Computed values

crystal & case & theory & remark & Fermi-level-independent charge state in the band gap of amorphous InGaZnO$_4$ [e] \\
\hline
V_O+2H near the interface of a-SiO$_2$ on a-InGaZnO$_4$ (model 2) & within non-crystalline InGaZnO$_4$, 3.2 Å from interface no. 1 & HSE06 & one site in one model; shallow levels aren't counted; the passivant doesn't stay bonded at the defect; the defect moves or rebonds away from this site; its depth differs with its charge & 4 \\